Mo3W3Si2 [R32], +2% biaxial strain in the (0001) plane, other dimensions held
functional: HSE06
density of states within about 0.2 eV of the Fermi level: 0.350 states/eV per atom
energy relative to the unstrained cell: 23.25 meV/atom
mean in-plane stress, positive in tension: 12.16 GPa

La2CuSi2 [C2/m]
functional: vdW-DF-cx
density of states within about 0.2 eV of the Fermi level: 0.610 states/eV per atom

intermetallic Pd3Cu2 [R-3m]
functional: PET-OMAD-S (machine-learned potential)
elastic constant C44: 49.93 GPa
Poisson's ratio (Hill average): 0.355
longitudinal speed of sound in a polycrystal: 4.780 km/s
transverse speed of sound in a polycrystal: 2.263 km/s
elastic Debye temperature: 319.1 K

intermetallic Ir7Sn [Fm-3m]
functional: PET-MAD-S 1.6 (machine-learned potential)
remark: without LO-TO splitting
highest zone-center phonon frequency: 223 cm-1